Compound	Space group	Case	Functional	Remark	Result
hexagonal Hg1 Sn1 Sr1	P63mc	DFT-r2SCAN optimised crystal structure	LAK	its Fermi surface is small, so slight doping could change this greatly	areal ballistic conductance for transport normal to the (0001) plane 0.0335 ×10¹⁵ S/m²; areal ballistic conductance for transport normal to the (10-10) plane 0.0448 ×10¹⁵ S/m²; areal ballistic conductance for transport normal to the (11-20) plane 0.0445 ×10¹⁵ S/m²; areal ballistic conductance for transport normal to the (10-11) plane 0.0427 ×10¹⁵ S/m²
tetragonal As1 Nb1 Si1	P4/nmm	DFT-r2SCAN optimised crystal structure	HSE06 hybrid DFT	-	areal ballistic conductance for transport normal to the (001) plane 0.137 ×10¹⁵ S/m²; areal ballistic conductance for transport normal to the (100) plane 0.160 ×10¹⁵ S/m²; areal ballistic conductance for transport normal to the (110) plane 0.158 ×10¹⁵ S/m²; areal ballistic conductance for transport normal to the (101) plane 0.160 ×10¹⁵ S/m²; areal ballistic conductance for transport normal to the (111) plane 0.158 ×10¹⁵ S/m²
orthorhombic P1 Sc3	Pnma	geometry optimized at the r²SCAN level, axis convention c < a < b	HSE06 hybrid DFT	-	areal ballistic conductance for transport normal to the (001) plane 0.0722 ×10¹⁵ S/m²; areal ballistic conductance for transport normal to the (100) plane 0.0746 ×10¹⁵ S/m²; areal ballistic conductance for transport normal to the (010) plane 0.130 ×10¹⁵ S/m²; areal ballistic conductance for transport normal to the (110) plane 0.102 ×10¹⁵ S/m²; areal ballistic conductance for transport normal to the (101) plane 0.0772 ×10¹⁵ S/m²; areal ballistic conductance for transport normal to the (011) plane 0.0998 ×10¹⁵ S/m²
hexagonal Sc1 Zn2	P63/mmc	DFT-r2SCAN optimised crystal structure	DFT (PBEsol)	-	areal ballistic conductance for transport normal to the (0001) plane 0.512 ×10¹⁵ S/m²; areal ballistic conductance for transport normal to the (10-10) plane 0.620 ×10¹⁵ S/m²; areal ballistic conductance for transport normal to the (11-20) plane 0.621 ×10¹⁵ S/m²; areal ballistic conductance for transport normal to the (10-11) plane 0.606 ×10¹⁵ S/m²
LuRh3B2	P6/mmm	-	r²SCAN + SOC	not checked against measurements	areal ballistic conductance for transport normal to the (0001) plane 0.973 ×10¹⁵ S/m²; areal ballistic conductance for transport normal to the (10-10) plane 0.318 ×10¹⁵ S/m²; areal ballistic conductance for transport normal to the (11-20) plane 0.323 ×10¹⁵ S/m²; areal ballistic conductance for transport normal to the (10-11) plane 0.829 ×10¹⁵ S/m²; mean ballistic G/A, averaged over all planes 0.592 ×10¹⁵ S/m²
hexagonal titanium aluminum carbide 312 (Ti3AlC2)	P63/mmc	-	RPBE	not checked against measurements	areal ballistic conductance for transport normal to the (0001) plane 0.168 ×10¹⁵ S/m²; areal ballistic conductance for transport normal to the (10-10) plane 0.452 ×10¹⁵ S/m²; areal ballistic conductance for transport normal to the (11-20) plane 0.438 ×10¹⁵ S/m²; areal ballistic conductance for transport normal to the (10-11) plane 0.448 ×10¹⁵ S/m²; mean ballistic G/A, averaged over all planes 0.374 ×10¹⁵ S/m²
tetragonal Nb4 O6 Sr1	P4/mmm	DFT-r2SCAN optimised crystal structure	HSE06 hybrid DFT	-	areal ballistic conductance for transport normal to the (001) plane 0.0327 ×10¹⁵ S/m²; areal ballistic conductance for transport normal to the (100) plane 0.331 ×10¹⁵ S/m²; areal ballistic conductance for transport normal to the (110) plane 0.328 ×10¹⁵ S/m²; areal ballistic conductance for transport normal to the (101) plane 0.321 ×10¹⁵ S/m²; areal ballistic conductance for transport normal to the (111) plane 0.323 ×10¹⁵ S/m²
rocksalt tantalum carbide	-	DFT-r2SCAN optimised crystal structure	HSE06 hybrid DFT	-	areal ballistic conductance for transport normal to the (001) plane 0.942 ×10¹⁵ S/m²; areal ballistic conductance for transport normal to the (110) plane 1.08 ×10¹⁵ S/m²; areal ballistic conductance for transport normal to the (111) plane 1.14 ×10¹⁵ S/m²